Simulation summary

crystal	symmetry	case	theory	result
SrZn2Ge2	I4/mmm	+2% uniaxial strain along [100], other dimensions held	SevenNet-l3i5 (machine-learned potential)	strain energy per atom 1.846 meV atom⁻¹; stress along the uniaxial loading direction (positive for tension) 1.370 GPa
NbO8W3	-	ultrathin sheet	PBEsol	near-Fermi-level density of states (DOS, window half-width ≈ 0.2 eV) 0.111 states/eV per atom